Calculated properties

compound	symmetry	theory	result	experimental value
CrP4O12	C2/c	HSE06	electronic part of the relative permittivity (εel) 4.37; real part of the refractive index 2.09; birefringence δ 0.788; reflectance in the transparent region below the gap 0.124; high-frequency polarizability α∞ 27.3 Å³ per formula unit	-
tetragonal Sc2SiO5	No. 141	HSE06	electronic part of the relative permittivity (εel) 3.26; real part of the refractive index 1.80; birefringence δ 0.058; reflectance in the transparent region below the gap 0.082; high-frequency polarizability α∞ 10.2 Å³ per formula unit	Sc2SiO5 (monoclinic C2/c): refractive index = 1.86 (single crystal, greatest principal value)
orthorhombic BiRhO3	No. 62	r2SCAN	electronic part of the relative permittivity (εel) 12.0; real part of the refractive index 3.46; birefringence δ 0.279; reflectance in the transparent region below the gap 0.304; high-frequency polarizability α∞ 11.4 Å³ per formula unit; ωLO,max 578 cm^-1	-
KBS2O8	P4/ncc	HSE06	electronic part of the relative permittivity (εel) 2.33; real part of the refractive index 1.53; birefringence δ 0.025; reflectance in the transparent region below the gap 0.043; high-frequency polarizability α∞ 11.0 Å³ per formula unit	-
tetragonal NiTiMoO6	No. 102	HSE06	electronic part of the relative permittivity (εel) 6.64; real part of the refractive index 2.58; birefringence δ 0.080; reflectance in the transparent region below the gap 0.194; high-frequency polarizability α∞ 14.9 Å³ per formula unit	-
monoclinic MgFeGe2O6	No. 15	r2SCAN+U and HSE06	electronic part of the relative permittivity (εel) 3.40; ionic dielectric constant 5.14; real part of the refractive index 1.85; birefringence δ 0.046; reflectance in the transparent region below the gap 0.088; high-frequency polarizability α∞ 11.8 Å³ per formula unit	-
hexagonal BaGaAsO	No. 186	HSE06	electronic part of the relative permittivity (εel) 7.21; real part of the refractive index 2.69; birefringence δ 0.695; reflectance in the transparent region below the gap 0.209; high-frequency polarizability α∞ 14.8 Å³ per formula unit	-
CuSiO3	Pmma	PBEsol+U	electronic part of the relative permittivity (εel) 3.42; real part of the refractive index 1.85; birefringence δ 0.220; reflectance in the transparent region below the gap 0.089; high-frequency polarizability α∞ 6.23 Å³ per formula unit; ωLO,max 1055 cm^-1	-
monoclinic InVTe2O8	No. 14	HSE06	electronic part of the relative permittivity (εel) 4.22; real part of the refractive index 2.06; birefringence δ 0.176; reflectance in the transparent region below the gap 0.119; high-frequency polarizability α∞ 20.6 Å³ per formula unit	-
triclinic Y3BiO7	No. 2	HSE06	electronic part of the relative permittivity (εel) 4.16; real part of the refractive index 2.04; birefringence δ 0.065; reflectance in the transparent region below the gap 0.117; high-frequency polarizability α∞ 18.6 Å³ per formula unit	-
monoclinic Hf3N4	No. 12	HSE06	electronic part of the relative permittivity (εel) 7.68; real part of the refractive index 2.77; birefringence δ 0.255; reflectance in the transparent region below the gap 0.221; high-frequency polarizability α∞ 15.1 Å³ per formula unit	-
CaFe2O4-type CaCo2O4	-	r2SCAN+U	electronic part of the relative permittivity (εel) 6.26; ionic dielectric constant 4.06; real part of the refractive index 2.50; birefringence δ 0.159; reflectance in the transparent region below the gap 0.184; high-frequency polarizability α∞ 9.94 Å³ per formula unit	-
cubic Ca6GeO8	No. 225	HSE06	electronic part of the relative permittivity (εel) 3.18; real part of the refractive index 1.78; birefringence δ 0.000; reflectance in the transparent region below the gap 0.079; high-frequency polarizability α∞ 20.9 Å³ per formula unit	-
monoclinic Ho2HgO4	No. 12	r2SCAN	electronic part of the relative permittivity (εel) 4.44; ionic dielectric constant 9.04; real part of the refractive index 2.11; birefringence δ 0.147; reflectance in the transparent region below the gap 0.127; high-frequency polarizability α∞ 13.0 Å³ per formula unit	-
monoclinic BaAgNiF6	No. 5	HSE06	electronic part of the relative permittivity (εel) 2.41; real part of the refractive index 1.55; birefringence δ 0.151; reflectance in the transparent region below the gap 0.047; high-frequency polarizability α∞ 11.4 Å³ per formula unit	-
NaTiF4	Pbcn	r2SCAN+U and HSE06	electronic part of the relative permittivity (εel) 2.08; ionic dielectric constant 4.43; real part of the refractive index 1.44; birefringence δ 0.011; reflectance in the transparent region below the gap 0.033; high-frequency polarizability α∞ 5.02 Å³ per formula unit	-